First-principles data

Calculations on n-type carriers in Mg2ScNbN4 [#10] with r²SCAN + SOC (remark: The undoped crystal's own electrons and holes change the coefficient by 10 μV/K or more up to 10¹⁸ per cm³ at 600 K and up to 10¹⁹ at 900 K, and the second set's often at heavier doping and lower temperature too. Those values hang on the gap, and on giving electrons and holes the same relaxation time. r2SCAN usually makes a gap too narrow. HSE06 gives these bands a gap of 1.08 eV) yield a highest power factor normalised by the relaxation time at 300 K of 3.4 ×10¹⁰ W/(m K² s), a highest power factor normalised by the relaxation time at 600 K of 12 ×10¹⁰ W/(m K² s) and a highest power factor normalised by the relaxation time at 900 K of 24 ×10¹⁰ W/(m K² s).
With r²SCAN + SOC, we obtain for hole transport in Ca3WO6 [#148] (remark: The holes are so heavy that they may hop rather than move in bands, which the calculation assumes) a highest power factor normalised by the relaxation time at 300 K of 16 ×10¹⁰ W/(m K² s), a highest power factor normalised by the relaxation time at 600 K of 21 ×10¹⁰ W/(m K² s) and a highest power factor normalised by the relaxation time at 900 K of 20 ×10¹⁰ W/(m K² s).
Calculations on hole transport in ordered Ba0.5Sr0.25Ca0.25Se [#10] with r²SCAN + SOC yield a highest power factor normalised by the relaxation time at 300 K of 6.9 ×10¹⁰ W/(m K² s), a highest power factor normalised by the relaxation time at 600 K of 20 ×10¹⁰ W/(m K² s) and a highest power factor normalised by the relaxation time at 900 K of 36 ×10¹⁰ W/(m K² s).
With r²SCAN + SOC, we obtain for n-type carriers in Ba2OTe [#129] a highest power factor normalised by the relaxation time at 300 K of 3.1 ×10¹⁰ W/(m K² s), a highest power factor normalised by the relaxation time at 600 K of 8.4 ×10¹⁰ W/(m K² s) and a highest power factor normalised by the relaxation time at 900 K of 14 ×10¹⁰ W/(m K² s).
Calculations on hole transport in AsP3 [#8] with HSE06 + SOC yield a highest power factor normalised by the relaxation time at 300 K of 9.5 ×10¹⁰ W/(m K² s), a highest power factor normalised by the relaxation time at 600 K of 22 ×10¹⁰ W/(m K² s) and a highest power factor normalised by the relaxation time at 900 K of 34 ×10¹⁰ W/(m K² s).
With r²SCAN + SOC, we obtain for electrons in Ag2MoO4 [Fd-3m] a (S²σ/τ)_max at T = 300 K subject to abs(S) ≥ 100 μV/K of 3.6 ×10¹⁰ W/(m K² s).
Calculations on n-type carriers in SnO [#57] with HSE06 + SOC yield a highest power factor normalised by the relaxation time at 300 K of 14 ×10¹⁰ W/(m K² s), a highest power factor normalised by the relaxation time at 600 K of 43 ×10¹⁰ W/(m K² s) and a highest power factor normalised by the relaxation time at 900 K of 76 ×10¹⁰ W/(m K² s).
With r²SCAN + SOC, we obtain for n-type carriers in CaB2O4(I) a highest power factor normalised by the relaxation time at 300 K of 3.1 ×10¹⁰ W/(m K² s), a highest power factor normalised by the relaxation time at 600 K of 9.0 ×10¹⁰ W/(m K² s) and a highest power factor normalised by the relaxation time at 900 K of 16 ×10¹⁰ W/(m K² s).
Calculations on holes in CaZrSi2O7 [C2] with r²SCAN + SOC yield a highest power factor normalised by the relaxation time at 300 K of 13 ×10¹⁰ W/(m K² s), a highest power factor normalised by the relaxation time at 600 K of 18 ×10¹⁰ W/(m K² s) and a highest power factor normalised by the relaxation time at 900 K of 18 ×10¹⁰ W/(m K² s).
With HSE06 + SOC, we obtain for n-type carriers in Ga3AsSe3 [#8] a (S²σ/τ)_max at T = 300 K subject to abs(S) ≥ 100 μV/K of 1.5 ×10¹⁰ W/(m K² s) and a (S²σ/τ)_max at T = 600 K subject to abs(S) ≥ 100 μV/K of 13 ×10¹⁰ W/(m K² s).
Calculations on n-type carriers in alpha-Zn3(BO3)(PO4) with r²SCAN + SOC yield a highest power factor normalised by the relaxation time at 300 K of 2.8 ×10¹⁰ W/(m K² s), a highest power factor normalised by the relaxation time at 600 K of 7.7 ×10¹⁰ W/(m K² s) and a highest power factor normalised by the relaxation time at 900 K of 14 ×10¹⁰ W/(m K² s).
Calculations on hole transport in AuAsO4 [#15] with r²SCAN + SOC yield a highest power factor normalised by the relaxation time at 300 K of 17 ×10¹⁰ W/(m K² s), a highest power factor normalised by the relaxation time at 600 K of 20 ×10¹⁰ W/(m K² s) and a highest power factor normalised by the relaxation time at 900 K of 19 ×10¹⁰ W/(m K² s).
Calculations on electrons in AlSe [P63/mmc] with HSE06 + SOC yield a highest power factor normalised by the relaxation time at 300 K of 12 ×10¹⁰ W/(m K² s), a highest power factor normalised by the relaxation time at 600 K of 35 ×10¹⁰ W/(m K² s) and a highest power factor normalised by the relaxation time at 900 K of 58 ×10¹⁰ W/(m K² s).
Calculations on n-type carriers in KNaGeO3 [#33] with HSE06 + SOC yield a highest power factor normalised by the relaxation time at 300 K of 2.7 ×10¹⁰ W/(m K² s), a highest power factor normalised by the relaxation time at 600 K of 7.6 ×10¹⁰ W/(m K² s) and a highest power factor normalised by the relaxation time at 900 K of 14 ×10¹⁰ W/(m K² s).
Calculations on n-type carriers in Na2PtS2 [#36] with r²SCAN + SOC yield a highest power factor normalised by the relaxation time at 300 K of 18 ×10¹⁰ W/(m K² s), a highest power factor normalised by the relaxation time at 600 K of 52 ×10¹⁰ W/(m K² s) and a highest power factor normalised by the relaxation time at 900 K of 86 ×10¹⁰ W/(m K² s).
With HSE06 + SOC, we obtain for hole transport in Ca2V2O7 [#12] a highest power factor normalised by the relaxation time at 300 K of 14 ×10¹⁰ W/(m K² s), a highest power factor normalised by the relaxation time at 600 K of 20 ×10¹⁰ W/(m K² s) and a highest power factor normalised by the relaxation time at 900 K of 21 ×10¹⁰ W/(m K² s).